rock-salt ZnS by PBE -> energy relative to the P63mc (form 1) structure 314.8 meV/atom